Calculated properties

## Mg2SiGeO6 [P1, no. 1]
DFT-PBEsol results
calculated density: 4.031 g/cm^3
avg. NN distance r_NN: 1.802 Å
mean Si–neighbor distance (6 nearest neighbors): 1.851 Å

## Si5GeC6 [P31m, no. 157]
DFT-PBEsol results
calculated density: 3.550 g/cm^3
avg. NN distance r_NN: 1.762 Å
unit cell dimension a: 5.349 Å
lattice parameter c: 5.382 Å
mean Ge–neighbor distance (3 nearest neighbors): 1.989 Å
mean Si–neighbor distance (3 nearest neighbors): 1.898 Å

## Li2SiGeTa2O10 [C2, no. 5]
DFT-PBEsol results
calculated density: 5.364 g/cm^3
avg. NN distance r_NN: 1.786 Å
unit cell dimension a: 7.527 Å
unit cell dimension b: 8.040 Å
lattice parameter c: 7.474 Å
angle between the a and c axes of the conventional cell: 119.4 °

## In2Al2GaAs4Sb [Cm, no. 8]
DFT-r2SCAN results
calculated density: 4.907 g/cm^3
avg. NN distance r_NN: 2.509 Å
unit cell dimension a: 13.89 Å
unit cell dimension b: 4.204 Å
lattice parameter c: 10.29 Å
angle between the a and c axes of the conventional cell: 119.3 °

## HfTi3N4 [Pm-3m, no. 221]
DFT (LDA) results
calculated density: 8.097 g/cm^3
avg. NN distance r_NN: 2.132 Å
unit cell dimension a: 4.264 Å
mean Ti–neighbor distance (6 nearest neighbors): 2.132 Å
mean Hf–neighbor distance (6 nearest neighbors): 2.132 Å

## AlGa3P2As2 [R3m]
DFT-PBE results
calculated density: 4.182 g/cm^3
avg. NN distance r_NN: 2.410 Å
unit cell dimension a: 3.980 Å
lattice parameter c: 38.89 Å
mean Al–neighbor distance (4 nearest neighbors): 2.433 Å
mean Ga–neighbor distance (4 nearest neighbors): 2.436 Å

## Pb2GeSiO8 [C2/m, no. 12]
DFT-r2SCAN results
remark: doubtful
calculated density: 7.958 g/cm^3
unit cell dimension a: 9.285 Å

## W2MoS8O [Cmmm, no. 65]
DFT-PBEsol results
calculated density: 3.901 g/cm^3
avg. NN distance r_NN: 2.266 Å
unit cell dimension a: 9.061 Å
unit cell dimension b: 15.61 Å
lattice parameter c: 4.431 Å
mean O–neighbor distance (2 nearest neighbors): 2.216 Å